Calculated properties

formula	case	method	remark	ΔE vs. Pca2_1 [meV per formula unit]
ZrO2 in the tetragonal P42/nmc phase with 18.8% titanium substitution on the cation sublattice	relaxed lattice parameters and positions (zero stress), one Zr26Ti6O64 SQS, no configurational averaging	LDA	the same calculation in r2SCAN+rVV10 missed its lab check; the tetragonal cell is distorted, and is tetragonal only on average	0.4